Computed values

MACE-MPA-0 (machine-learned potential) run on B2AsPO8 [I-4] finished: average volume per atom = 11.7 Å³ per atom
PET-OMAD-S+D3(BJ) (machine-learned potential) run on W4Se5Te3 [Cm], +0.8% biaxial strain in the (100) plane finished: average volume per atom = 20.6 Å³ per atom
Tersoff (force field) run on ordered Si0.5Ge0.5 [Cm] finished: average volume per atom = 22.4 Å³ per atom
Stillinger-Weber (force field) run on CdZnSSe [P3m1], +0.5% equibiaxial strain in (0001) finished: average volume per atom = 24.0 Å³ per atom